Calculated properties

Within r2SCAN+rVV10//rev-vdW-DF2, the reaction Ir(C2H4)2(acac)* → Ir(C2H4)(acac)* + C2H4* on Ir(211) precovered with 4.4 Al per nm² (1.82 nm² cell, acac: acetylacetonate) (remark: the same calculation in rev-vdW-DF2 missed its lab check on clean surfaces' barriers; an adsorbed state may be short-lived; DFT didn't follow the whole path) is found to have an activation barrier relative to the adsorbed reactant of 0.70 eV.